orthorhombic Ba$_{2}$MgBi$_{2}$ (space group Cmc2$_{1}$), substitutional vanadium impurity at the Mg site, in the growth environment that most promotes this defect by r²SCAN+rVV10 with HSE06 band edges → formation energy with Fermi level at valence band top (charge +3) 1.70 eV, formation energy with Fermi level at valence band top (charge +2) 1.08 eV, formation energy with Fermi level at valence band top (charge +1) 0.86 eV, formation energy with Fermi level at valence band top (charge 0) 1.05 eV, formation energy with Fermi level at valence band top (charge -1) 1.99 eV, formation energy with Fermi level at valence band top (charge -2) 3.42 eV